DFT results

At the PBE level, Ga₃In₂PAs₄ in R3m shows a heat of formation of -0.3 eV/atom.
According to PBE, beta-ZrPt has a heat of formation of -0.9 eV/atom. Experiment gives ZrPt (Cmcm) a formation enthalpy of -190 kJ/mol, or -0.99 eV/atom.
At the WC level, VTiO₄ in Pc (remark: doubtful: it includes the strain energy of another functional's geometry) shows a heat of formation of -2.8 eV/atom.
At the PBE level, Sc₅Ge₃ in P6₃/mcm shows a heat of formation of -0.8 eV/atom.